crystal, symmetry, theory, lowest optical-branch frequency at the BZ center (negative for an imaginary mode) [1/cm]
Cu2ScBaGe2, "P-3m1, no. 164", PET-OMat-S (machine-learned potential), 71.54